Simulation summary

Q: What does r²SCAN on r²SCAN+rVV10 geometries give for reacted Sn(NMe2)4 (turned into C8H25N4Sn (with H from the slab, on Hf and O)) on HfO2(001) (monoclinic, hydroxylated, bridging OH at 7.6 nm⁻²) (at a coverage of 0.95/nm²) (remark: other products may be lower)?
A: The vacuum-level shift upon adsorption (vs. the adsorbate-free surface) is -0.89 eV.

Q: What does r²SCAN on r²SCAN+rVV10 geometries give for reacted SOCl2 (split into OS (on O and Zr), HCl (with H from the slab, on Zr) and Cl (on Zr)) on ZrO2(-111) (monoclinic, hydroxylated, bridging OH at 4.5 nm⁻²) (at a coverage of 0.75/nm²) (remark: other products may be lower)?
A: The vacuum-level shift upon adsorption (vs. the adsorbate-free surface) is 0.71 eV.